Within AM05, TaNbInC [P-6m2] is found to have an average volume per atom of 15.4 Å3/atom.

AuNiPb2 [P-3m1] (-3.6% isotropic strain within the (10-10) plane) was studied in vdW-DF2, where its average volume per atom equals 25.5 Å3/atom.